First-principles data

When the gas-phase dissociative electron attachment e⁻ + InMe(NiPr2) → InMe⁻ + NiPr2 is calculated with r²SCAN-D4//ωB97X-D3(BJ) (remark: not checked against measurements), the thermochemical threshold at 0 K is 0.73 eV.